Computed values

HSE06 run on ordered LaZnGe0.5Sn0.5 in #187 finished: elastic stiffness constant C33 = 101.8 GPa, elastic stiffness constant C44 = 52.96 GPa, isotropic Poisson ratio (VRH) = 0.201, vL (polycrystal) = 4.556 km/s, shear sound speed (polycrystalline) = 2.787 km/s, Debye temperature ΘD from the average sound velocity = 313.9 K
PBEsol run on ordered Y3CuAl0.5In1.5 in #107 finished: elastic stiffness constant C33 = 97.22 GPa, elastic stiffness constant C44 = 50.02 GPa, isotropic Poisson ratio (VRH) = 0.281, vL (polycrystal) = 4.346 km/s, shear sound speed (polycrystalline) = 2.397 km/s, Debye temperature ΘD from the average sound velocity = 278.4 K
PBEsol run on AuCu5In2 in I4/mmm finished: elastic stiffness constant C33 = 151.3 GPa, elastic stiffness constant C44 = 67.71 GPa, isotropic Poisson ratio (VRH) = 0.364, vL (polycrystal) = 4.202 km/s, shear sound speed (polycrystalline) = 1.943 km/s, Debye temperature ΘD from the average sound velocity = 267.8 K
HSE06 run on HfZrSi in P63/mmc finished: elastic stiffness constant C33 = 242.0 GPa, elastic stiffness constant C44 = 79.00 GPa, isotropic Poisson ratio (VRH) = 0.262, vL (polycrystal) = 5.191 km/s, shear sound speed (polycrystalline) = 2.946 km/s, Debye temperature ΘD from the average sound velocity = 368.8 K
rev-vdW-DF2 run on CaAl2Te4 in #97 finished: elastic stiffness constant C33 = 84.50 GPa, elastic stiffness constant C44 = 20.71 GPa, isotropic Poisson ratio (VRH) = 0.306
LDA run on ordered Cs0.5Rb0.5KSe in #99 finished: elastic stiffness constant C33 = 36.67 GPa, elastic stiffness constant C44 = 7.73 GPa, isotropic Poisson ratio (VRH) = 0.319, vL (polycrystal) = 3.062 km/s, shear sound speed (polycrystalline) = 1.579 km/s, Debye temperature ΘD from the average sound velocity = 161.5 K
HSE06 run on KInRuH6 in #149 finished: elastic stiffness constant C33 = 48.86 GPa, elastic stiffness constant C44 = 7.26 GPa, isotropic Poisson ratio (VRH) = 0.321
PBEsol run on CaLaAu2As2 in #164 finished: elastic stiffness constant C33 = 77.06 GPa, elastic stiffness constant C44 = 28.87 GPa, isotropic Poisson ratio (VRH) = 0.317, vL (polycrystal) = 3.643 km/s, shear sound speed (polycrystalline) = 1.887 km/s, Debye temperature ΘD from the average sound velocity = 222.6 K
PBEsol run on RbNa2CuO2 in I4/mmm finished: elastic stiffness constant C33 = 52.60 GPa, elastic stiffness constant C44 = 1.28 GPa, isotropic Poisson ratio (VRH) = 0.406
HSE06+D3(BJ) run on TiWS3Se in P3m1 finished: elastic stiffness constant C33 = 79.01 GPa, elastic stiffness constant C44 = 17.97 GPa, isotropic Poisson ratio (VRH) = 0.240
PBEsol run on TiNbCAs in #187 finished: elastic stiffness constant C33 = 353.7 GPa, elastic stiffness constant C44 = 186.8 GPa, isotropic Poisson ratio (VRH) = 0.240, vL (polycrystal) = 7.330 km/s, shear sound speed (polycrystalline) = 4.284 km/s, Debye temperature ΘD from the average sound velocity = 595.1 K
PBEsol run on WMoSn in #139 finished: elastic stiffness constant C33 = 266.4 GPa, elastic stiffness constant C44 = 76.53 GPa, isotropic Poisson ratio (VRH) = 0.265, vL (polycrystal) = 4.928 km/s, shear sound speed (polycrystalline) = 2.787 km/s, Debye temperature ΘD from the average sound velocity = 349.7 K
PBEsol run on LiSr2AgAs2 in #187 finished: elastic stiffness constant C33 = 65.59 GPa, elastic stiffness constant C44 = 33.42 GPa, isotropic Poisson ratio (VRH) = 0.213, vL (polycrystal) = 4.352 km/s, shear sound speed (polycrystalline) = 2.629 km/s, Debye temperature ΘD from the average sound velocity = 301.6 K
HSE12s run on CaNiAuSi2 in I-4m2 finished: elastic stiffness constant C33 = 193.4 GPa, elastic stiffness constant C44 = 53.58 GPa, isotropic Poisson ratio (VRH) = 0.309, vL (polycrystal) = 5.003 km/s, shear sound speed (polycrystalline) = 2.628 km/s, Debye temperature ΘD from the average sound velocity = 340.3 K
PBEsol run on ordered Si0.1Ge0.9 in #119 finished: elastic stiffness constant C33 = 119.7 GPa, elastic stiffness constant C44 = 61.58 GPa, isotropic Poisson ratio (VRH) = 0.210, empirically estimated Vickers hardness = 7.606 GPa, vL (polycrystal) = 5.224 km/s, shear sound speed (polycrystalline) = 3.164 km/s
PBEsol run on KAuBr2 in #194 finished: elastic stiffness constant C33 = 21.02 GPa, elastic stiffness constant C44 = 0.47 GPa, isotropic Poisson ratio (VRH) = 0.434
PBEsol run on ScCuRhSi2 in #119 finished: elastic stiffness constant C33 = 258.3 GPa, elastic stiffness constant C44 = 68.73 GPa, isotropic Poisson ratio (VRH) = 0.335, vL (polycrystal) = 6.155 km/s, shear sound speed (polycrystalline) = 3.069 km/s, Debye temperature ΘD from the average sound velocity = 418.5 K
rev-vdW-DF2 run on GeGaAsSe in P3m1 finished: elastic stiffness constant C33 = 25.87 GPa, elastic stiffness constant C44 = 14.74 GPa, isotropic Poisson ratio (VRH) = 0.228
PBEsol run on Mo5CuAl2 in #115 finished: elastic stiffness constant C33 = 394.1 GPa, elastic stiffness constant C44 = 53.07 GPa, isotropic Poisson ratio (VRH) = 0.332, vL (polycrystal) = 6.164 km/s, shear sound speed (polycrystalline) = 3.093 km/s, Debye temperature ΘD from the average sound velocity = 421.6 K
PBEsol run on NbRuIr in #194 finished: elastic stiffness constant C33 = 514.0 GPa, elastic stiffness constant C44 = 57.05 GPa, Drude plasma energy ħω_p averaged over directions = 4.280 eV, Drude ħω_p (ab-plane component) = 4.114 eV, c-axis unscreened plasma energy = 4.592 eV, bulk resistivity × MFP, directional mean = 13.33 10⁻¹⁶ Ω m²
PBEsol run on Zr4AsN2S in #187 finished: elastic stiffness constant C33 = 321.9 GPa, elastic stiffness constant C44 = 145.1 GPa, isotropic Poisson ratio (VRH) = 0.258, vL (polycrystal) = 6.892 km/s, shear sound speed (polycrystalline) = 3.937 km/s, Debye temperature ΘD from the average sound velocity = 528.7 K
PBEsol run on Ta3MoN4 in P-6m2 finished: elastic stiffness constant C33 = 810.6 GPa, elastic stiffness constant C44 = 191.9 GPa, isotropic Poisson ratio (VRH) = 0.245, vL (polycrystal) = 6.926 km/s, shear sound speed (polycrystalline) = 4.025 km/s, Debye temperature ΘD from the average sound velocity = 608.2 K
PBEsol run on TaTi2Al4 in #139 finished: elastic stiffness constant C33 = 201.3 GPa, elastic stiffness constant C44 = 79.44 GPa, isotropic Poisson ratio (VRH) = 0.248, vL (polycrystal) = 6.413 km/s, shear sound speed (polycrystalline) = 3.710 km/s, Debye temperature ΘD from the average sound velocity = 486.7 K
PBEsol run on Ag2SnGeCl6 in R3 finished: elastic stiffness constant C33 = 14.76 GPa, elastic stiffness constant C44 = 2.59 GPa, isotropic Poisson ratio (VRH) = 0.442, vL (polycrystal) = 2.048 km/s, shear sound speed (polycrystalline) = 0.662 km/s, Debye temperature ΘD from the average sound velocity = 75.54 K
PBEsol run on Lu4CS3 in #139 finished: elastic stiffness constant C33 = 252.5 GPa, elastic stiffness constant C44 = 54.97 GPa, isotropic Poisson ratio (VRH) = 0.217, vL (polycrystal) = 4.796 km/s, shear sound speed (polycrystalline) = 2.883 km/s, Debye temperature ΘD from the average sound velocity = 363.3 K
PBEsol run on ScVB4 in #191 finished: elastic stiffness constant C33 = 439.1 GPa, elastic stiffness constant C44 = 246.6 GPa, isotropic Poisson ratio (VRH) = 0.123, vL (polycrystal) = 11.33 km/s, shear sound speed (polycrystalline) = 7.427 km/s, Debye temperature ΘD from the average sound velocity = 1181 K
PBEsol run on Ga7NAs6 in #146 finished: elastic stiffness constant C33 = 161.2 GPa, elastic stiffness constant C44 = 41.26 GPa, isotropic Poisson ratio (VRH) = 0.252, empirically estimated Vickers hardness = 7.035 GPa, vL (polycrystal) = 5.057 km/s, shear sound speed (polycrystalline) = 2.913 km/s
PBEsol run on BaMg4Pb2Si in #123 finished: elastic stiffness constant C33 = 57.79 GPa, elastic stiffness constant C44 = 25.92 GPa, isotropic Poisson ratio (VRH) = 0.268, vL (polycrystal) = 3.700 km/s, shear sound speed (polycrystalline) = 2.084 km/s, Debye temperature ΘD from the average sound velocity = 231.0 K
PBEsol run on MgLaSn2 in P4/mmm finished: elastic stiffness constant C33 = 107.6 GPa, elastic stiffness constant C44 = 38.43 GPa, isotropic Poisson ratio (VRH) = 0.261, vL (polycrystal) = 3.978 km/s, shear sound speed (polycrystalline) = 2.263 km/s, Debye temperature ΘD from the average sound velocity = 252.7 K
PBEsol run on Ag2CuSiS4 in #82 finished: elastic stiffness constant C33 = 91.39 GPa, elastic stiffness constant C44 = 24.14 GPa, isotropic Poisson ratio (VRH) = 0.392, vL (polycrystal) = 4.724 km/s, shear sound speed (polycrystalline) = 1.994 km/s, Debye temperature ΘD from the average sound velocity = 249.4 K
PBEsol run on Sr2TlIO6 in #146 finished: elastic stiffness constant C33 = 45.98 GPa, elastic stiffness constant C44 = 26.30 GPa, isotropic Poisson ratio (VRH) = 0.303, vL (polycrystal) = 3.823 km/s, shear sound speed (polycrystalline) = 2.032 km/s, Debye temperature ΘD from the average sound velocity = 263.8 K
PBEsol run on La3In2Ga in #164 finished: elastic stiffness constant C33 = 111.7 GPa, elastic stiffness constant C44 = 20.54 GPa, Drude plasma energy ħω_p averaged over directions = 3.099 eV, Drude ħω_p (ab-plane component) = 3.038 eV, c-axis unscreened plasma energy = 3.218 eV, bulk resistivity × MFP, directional mean = 28.60 10⁻¹⁶ Ω m²